Calculated properties

unsupported 6-cation-layer Hf₀.₅Zr₀.₅O₂ (1̄11) slab cleaved from the monoclinic P21/c phase, Hf and Zr in alternate planes, bare, doped with 2 Y for Hf and 1 O vacancy per 44 Å² cell, dopants in the middle layers
functional: r2SCAN on r2SCAN+rVV10 geometries
remark: not checked against measurements
dissolution energy of bixbyite Y₂O₃ with displaced host cations forming monoclinic HfO₂: 0.757 eV per Y
magnitude of the doping-induced change in the vacuum-level step: 0.43 eV

isolated slab with 6 metal-atom layers built from bulk P42/nmc HfO₂ in the (101) orientation, indexed on a 3.6 × 3.6 × 5.2 Å cell, bare, doped with 2 Y for Hf and 1 O vacancy per 45 Å² cell, dopants in the outermost cation layer
functional: LDA on r2SCAN+rVV10 geometries
remark: not checked against measurements; the doped film is only metastable
dissolution energy of bixbyite Y₂O₃ with displaced host cations forming monoclinic HfO₂: -0.840 eV per Y
ΔE_vac(doped) − ΔE_vac(undoped) with ΔE_vac taken as dopant-side face minus far face: -0.16 eV

substrate-free alpha-Al₂O₃ film (R3̄c corundum) with (101̄0) orientation and 8 layers of cations, indexed on a 4.8 × 4.8 × 13.0 Å cell, 2×1 cell, bare, doped with 1 Y for Al per 123 Å² cell, dopants in the outermost cation layer
functional: r2SCAN+rVV10
remark: not checked against measurements
solution energy (taking up bixbyite Y2O3 and giving off corundum): -0.479 eV per Y
ΔE_vac(doped) − ΔE_vac(undoped) with ΔE_vac taken as dopant-side face minus far face: -0.46 eV

vacuum-separated ZrO₂ (100) slab containing 6 cation planes and constructed from the non-centrosymmetric orthorhombic structure (space group Pca2_1), polar axis c, 1×2 cell, bare, doped with 2 Y for Zr and 1 O vacancy per 51 Å² cell, dopants in the middle layers
functional: r2SCAN on r2SCAN+rVV10 geometries
remark: not checked against measurements; the doped film is only metastable
dissolution energy of bixbyite Y₂O₃ with displaced host cations forming monoclinic ZrO₂: 0.658 eV per Y
magnitude of the doping-induced change in the vacuum-level step: 0.33 eV